Calculated properties

[r2SCAN+U] In₃MnO₆ in R3̄, no. 148: enthalpy of formation = -1.9 eV atom⁻¹
[r2SCAN+rVV10] U₃Rb₂Se₈ in C2/m, no. 12: enthalpy of formation = -1.4 eV atom⁻¹
[DFT-r2SCAN] Ta2MoAu in P4/mmm: enthalpy of formation = -0.1 eV atom⁻¹
[DFT-r2SCAN] GaAuLa₂ in Amm2, no. 38: enthalpy of formation = -0.7 eV atom⁻¹
[r2SCAN+rVV10] C16H24N6O8 in P-1: enthalpy of formation = -0.4 eV atom⁻¹
[r2SCAN+U+rVV10] VRbBr₃ in P3̄c1, no. 165: enthalpy of formation = -1.6 eV atom⁻¹
[DFT-r2SCAN] Zr4Ti2Ga3N3 in C2/c: enthalpy of formation = -1.3 eV atom⁻¹
[DFT-r2SCAN] TiPaO₄Cl in C2/m, no. 12: enthalpy of formation = -3.3 eV atom⁻¹
[r2SCAN+U] ZrMn₂F₈ in I4̄, no. 82: enthalpy of formation = -3.5 eV atom⁻¹
[r2SCAN+rVV10] Te₃Br in P1̄, no. 2: enthalpy of formation = -0.1 eV atom⁻¹
[DFT-r2SCAN] Ga₅Ru₂Ba₂ in P4/mmm, no. 123: enthalpy of formation = -0.4 eV atom⁻¹
[r2SCAN+rVV10] O₂ZrF₅ in Cmmm, no. 65: enthalpy of formation = -2.5 eV atom⁻¹
[r2SCAN+rVV10] Zn₄P₆Se₁₈ in C2/m, no. 12: enthalpy of formation = -0.3 eV atom⁻¹
[DFT-r2SCAN] LuInF6 in Fm-3m: enthalpy of formation = -3.6 eV atom⁻¹
[DFT-r2SCAN] CuPtLa in P6₃/mmc, no. 194: enthalpy of formation = -0.8 eV atom⁻¹
[DFT-r2SCAN] ZnNi₄Ca₂Ge₃ in P4̄m2, no. 115: enthalpy of formation = -0.5 eV atom⁻¹